Computed values

r²SCAN gives a dilute Li solute in FeCo$_3$B$_4$ (Pm) a heat of solution of Li of -0.31 eV, a heat of solution of Li at saturation of 0.17 eV and a change of volume by one atom of Li of -0.8 Å³.